Computed values

HSE06+D3 predicts that LaSnTe3 in P-31m has a calculated band gap of 1.11 eV.

PBEsol+D3(BJ) predicts that C4HClN2S2 in P21/c, monoclinic (at 1 gigapascals) has a calculated band gap of 1.48 eV.

PBEsol+DMFT gives CaFeSb2 in P4/nmm (at 2 GPa) a calculated band gap of 0.00 eV.

HSE06 predicts that AlAs3Ga4P2 in Imm2, orthorhombic (+1.2% equibiaxial strain in (010)) has a calculated band gap of 1.88 eV.

HSE06+D3(BJ) predicts that Hf2S2Se4V in Cm, monoclinic (biaxially strained by +2% in the (001) plane, cell otherwise fixed) has a largest atomic spin magnetic moment of 1.244 Bohr magnetons.

As measured, unstrained BrI (orthorhombic, Cmc21) has a density of 4.416 g/cm³ (279 K). HSE06+D3 predicts that BrI in Cmcm (-3% biaxial strain in the (001) plane) has an a of 7.245 Å, a unit-cell edge length b of 5.139 Å, a unit cell dimension c of 8.662 Å, a mass per unit volume of 4.260 g/cm^3, an average distance from each atom to its closest neighbor of 2.713 Å and a minimum first-shell coordination distance d_min of Br of 2.713 Å.

PBEsol+DMFT predicts that IrMo2O6 in P-3m1, trigonal (at 5 gigapascals) (remark: not the ground state) has a long-time d-shell moment in the paramagnet (maximum over sites) of 1.842 Bohr magnetons and a largest instantaneous d-shell moment m_inst of 2.178 Bohr magnetons.

r²SCAN gives CGePb2 in R3m, rhombohedral ([0001] axis strained uniaxially by +0.75%) an a of 4.083 Å, a unit cell dimension c of 21.02 Å, a mass per unit volume of 8.188 g/cm^3, an average distance from each atom to its closest neighbor of 2.430 Å, a minimum first-shell coordination distance d_min of C of 2.300 Å and a distance from C to its farthest first-shell neighbor of 2.451 Å.